{"compound": "HfZr5TiN7", "space_group": "Cm", "system": "B substituting for N (site 6 of 7), 1 in 21", "method": "r²SCAN", "lattice constant a [Å]": 5.574, "lattice constant b [Å]": 3.219, "lattice constant c [Å]": 18.44, "mean distance from the doped site to its 6 nearest neighbours [Å]": 2.290, "change in volume per atom [%]": 1.003}
{"compound": "tetragonal intermetallic SrPt3Ga4", "space_group": "P4/mmm", "system": "point defect Ni_Pt (5-fold site), doped with 8.33% nickel", "method": "r²SCAN", "lattice constant a [Å]": 4.305, "lattice constant c [Å]": 8.153, "mean distance from the doped site to its 5 nearest neighbours [Å]": 2.455, "change in volume per atom [%]": -1.067}